amorphous Ta3N5, one H2O molecule, at one cell's lowest site, centred 2.05 Å from the nearest atom of the undisturbed glass, closest contact H to N 1.62 Å, at rest by r2SCAN+rVV10 (remark: a learned potential made the glass; bonds of the glass change; for the intact gas, which may also react with the glass) → overall charge on the molecule by Bader partitioning -0.06 e, length of the molecule's longest bond 1.024 Å, maximum host-atom displacement 0.64 Å, host strain energy 0.75 eV
CH₃C(CH₂)CHC(CH₃)CH₂O* dissociation to CH₃C(CH)CHC(CH₃)CH₂O* + H* at the (101̄1) surface of ruthenium by optB88-vdW//rev-vdW-DF2 (remark: not checked against measurements) → surface reaction energy ΔE, each adsorbate in its own cell -0.48 eV
the reaction Hf(NH2)Cl3* → Hf(HCl)(NH)Cl2* on Hf/N-terminated HfN(100) by optB88-vdW//rev-vdW-DF2 (remark: this method puts whole depositions too far uphill; the program warned about an electronic state) → surface reaction energy ΔE, each adsorbate in its own cell 2.89 eV
the reaction CCC* → C2* + C* on Si-terminated IrSi(011) (axes b < a < c) by rev-vdW-DF2 → d_TS(C–C) of the breaking bond 2.20 Å, TS imaginary mode frequency with a frozen slab (absolute value) 404 1/cm, q_ads(TS), net Bader charge -1.29 e, ZPE correction to the forward barrier -0.06 eV
dissociative electron ionisation of an isolated CF₂BrI molecule into CFBrI⁺, atomic fluorine and 2 outgoing electrons by B2GP-PLYP-D3(BJ)//ωB97X-D3(BJ) (remark: this method's mean absolute error is over its lab check's limit) → 0 K thermochemical threshold energy 12.44 eV
a single Rh adatom at an A step (with a square microfacet), with Ge in every second site of its edge, of Rh(111) by transition-state theory on PBEsol (remark: the same calculation in r2SCAN+rVV10 missed its lab check on barriers; the adatom is metastable, as it's lower once it enters or rearranges the surface; the added element's arrangement is assumed; the prefactor is assumed, and may be tenfold off; only a scale, as the barrier is under 3 kT) → exchange rate per path for step descent at 25 °C 1.3e+11 s⁻¹, exchange rate per path for step descent at 100 °C 2.2e+11 s⁻¹, exchange rate per path for step descent at 250 °C 4.1e+11 s⁻¹, exchange rate per path for step descent at 400 °C 5.7e+11 s⁻¹
hydroxylated α-Al₂O₃(0001) (15.3 bridging OH/nm²), loss peak (mostly the O-H stretch of weakly hydrogen-bonded OH bonded to two Al) in the infrared difference spectrum (after less before, reacting groups only, field normal to the surface, 20 cm-1 line width) of the step O-HfCl3* + H2O → O-HfCl2(OH)* + HCl (earlier: HfCl4 binds at O-H and loses Cl as HCl), 1.4 nm² cell by r2SCAN+rVV10 (remark: such values missed their lab check in r2SCAN+rVV10; the product may have lower forms) → harmonic frequency ω 3738 1/cm
4-layer stack of InSe in AbbA BaaB AbbA BaaB stacking, sites lettered from the bottom, anions in capitals by rev-vdW-DF2 with spin-orbit coupling (remark: not checked against measurements) → valence-band maximum (VBM) aligned to the vacuum above the slab (at a fraction 0.17 of the Γ→M line) -5.638 eV, layer-resolved VBM weight (layer 1, numbered bottom to top) 16 %, layer-resolved VBM weight (layer 2, numbered bottom to top) 34 %, layer-resolved VBM weight (layer 3, numbered bottom to top) 34 %, layer-resolved VBM weight (layer 4, numbered bottom to top) 16 %, Γ-valley conduction band edge E_c relative to the vacuum level on the upper side -5.022 eV
4-cation-layer rutile (P42/mnm) GeO₂(101) slab in vacuum, bare by r2SCAN+rVV10 (remark: not checked against measurements) → bond length averaged over cation layer 1 as counted from each of the two surfaces 1.812 Å, bond length averaged over cation layer 2 as counted from each of the two surfaces 1.886 Å
orthorhombic Ru₂Si₃ (Pbcn) by r2SCAN+rVV10//rev-vdW-DF2 (remark: not checked against measurements) → temperature-dependent free energy of formation evaluated at 200 °C in the harmonic approximation -0.629 eV per atom, temperature-dependent free energy of formation evaluated at 300 °C in the harmonic approximation -0.628 eV per atom, temperature-dependent free energy of formation evaluated at 400 °C in the harmonic approximation -0.628 eV per atom
gaseous ZrOI, name: iodooxozirconium by ωB97M-V//ωB97X-D3(BJ) (remark: spin-contaminated) → ΔE for anion relaxation from the neutral equilibrium structure -0.10 eV
amorphous Al₂O₃/amorphous InGaZnO₄ heterostructure, Al atom (bonded to 3 O at 1.74 to 1.80 Å and 1 N at 1.78 Å; bonded to the added N; 0.5 Å into the amorphous Al2O3 from the interface) at an O vacancy with added N (charge -1; 0.1 Å into the amorphous InGaZnO4 from the interface) in a stack by PBEsol ΔSCF on HSE06 geometries (remark: atoms' shifts narrowly missed their lab check; one small model of the interface; includes a wider rearrangement of the stack; the frozen core made Al's shifts 12% off in test molecules) → E_B(Al 2p, with defect) − E_B(Al 2p, same atom without defect) -0.64 eV, Al 2p binding-energy shift excluding final-state screening, vs. the same atom with no defect -0.47 eV, final-state (screening) contribution to the Al 2p binding energy shift relative to the same atom in the defect-free structure -0.17 eV